VCu3O6 (Cmc21) | r2SCAN+U+rVV10 | bulk modulus 62 GPa
FeNiCuGe2 (Pmma), (210) surface | r2SCAN meta-GGA | E_surf 1.4 J/m^2
NbZr5C6 (C2/m), native C interstitial (C_i) | DFT-LDA | C binding energy (one added atom) -3.25 eV | relaxation volume Ω_rel of an interstitial carbon atom 7.7 Å^3 | net cell magnetic moment change ΔM for one added C atom 0.00 μ_B
CsCl-type LaZn (Pm-3m), (110) surface | r2SCAN+rVV10 | E_surf 1.0 J/m^2
La7ScInAl7O24 (Cm), no spin | r2SCANh | ρ 6.35 g/cm^3
(3 1 1) In2Sr6O surface (Fm-3m) | r2SCAN meta-GGA | workfunction 2.7 eV
IrAsTe (P213) | r2SCAN meta-GGA | r2SCAN-calculated ε_inf 16.90
MoBi14O24 (P1) | r2SCAN meta-GGA | heat of formation -1.4 eV per atom
Al3Mn4 (C2/m) | r2SCAN meta-GGA | Fermi velocity (RMS average) 2.56 10⁵ m/s | plasma energy along the a direction 2.44 eV | intraband plasma frequency for b-axis polarisation 3.72 eV | Drude plasma frequency for E ∥ c 2.90 eV
AlAg2TlTe4 (I-4) | G0W0 with spin-orbit coupling | calculated band gap 0.7 eV
(0 0 1) ThCr2Si2-type Co2LaSi2 surface (I4/mmm) | r2SCAN meta-GGA | workfunction 1.8 eV
Fe2Hf3Si3 (Cmcm) | a learned potential, on slabs that it relaxed and DFT didn't | mean surface energy γ of the equilibrium morphology (slabs relaxed by ML force field, not by DFT) 2.44 J/m^2 | area fraction of the dominant facet family in the Wulff shape (MLIP-relaxed slabs, no DFT relaxation) 21 % | Wulff shape flatness (MLIP-relaxed slabs, no DFT relaxation) 1.168 | Wulff shape elongation (MLIP-relaxed slabs, no DFT relaxation) 1.01 | Wulff shape sphericity (MLIP-relaxed slabs, no DFT relaxation) 0.96
ThPdIn (P-62m) | r2SCAN meta-GGA | atomic volume 23 A^3/atom
(1 0 0) pyrite-type MgO2 surface | r2SCAN meta-GGA | electron affinity (semilocal DFT) 1.46 eV | semi-local DFT ionization potential (IP) 6.15 eV
Cd4Ag4Ba3 (Immm) | r2SCAN meta-GGA | heat of formation -0.3 eV per atom
Ca2Sn3O8 (C2/m), (100) surface | the study of adsorption in HSE06+D4 (starting from r2SCAN's structures) | HSE06-D4 adsorption energy of H2O -1.04 eV
(1 1 1) AuSrRaSi3 surface (Fmmm) | r2SCAN meta-GGA | workfunction 2.8 eV
(0 1 2) MgSiAsP surface (I212121) | r2SCAN+rVV10 | E_surf 0.9 J/m^2
(10-17) Bi2SbTe surface (R-3m) | r2SCAN+rVV10 | E_surf 0.4 J/m^2
rock-salt CrN (Fm-3m), Ne interstitial defect (Ne_i) | r2SCAN meta-GGA | relaxation volume Ω_rel of an interstitial neon atom 16.4 Å^3 | net cell magnetic moment change ΔM for one added Ne atom 0.00 μ_B
Al3Y2 (Immm) | r2SCAN meta-GGA | modulus of rigidity 48 GPa | E-modulus 118 GPa
(1 0 1) GaNi2S3 surface (Cc) | r2SCAN meta-GGA | E_surf 0.6 J/m^2
Sn6CuNd2 (Cmmm) | r2SCAN meta-GGA (remark: 4f moments left out) | total magnetic moment per atom 0.0 μB/atom
YSb15O24 (Pm) | G0W0 with spin-orbit coupling | calculated band gap 4.0 eV